CF₃C(O)CHC(CF)O* dissociating to CF₂C(O)CHC(CF)O* + F* on Al/Cu-terminated θ-CuAl₂(101) | rev-vdW-DF2 | stretched C-F bond length in the TS geometry (bond breaking): 1.67 Å | imaginary frequency of the transition state (magnitude, rigid slab): 432 1/cm | net Bader charge of the adsorbate at the transition state: -2.75 e | ZPVE correction to the forward barrier height: -0.06 eV